First-principles data

Compound, Case, Theory, Remark, (+2/+1) charge transition level above the VBM of amorphous InGaZnO₄ [eV]
carbon substituting for oxygen together with added hydrogen near the amorphous SiO₂/amorphous InGaZnO₄ interface, 2.5 angstroms inside the InGaZnO₄ (amorphous) from interface 2, HSE06, one site in one model; a metastable level; the glass itself may hold the carrier; includes a wider rearrangement of the stack; an unsure charge correction; its depth differs with its charge; this method missed its lab check, 2.20